Computed values

GaAlNP (space group P3m1), +2.4% uniaxial strain along [11-20] by DFT-PBEsol => computed energy gap 0.00 eV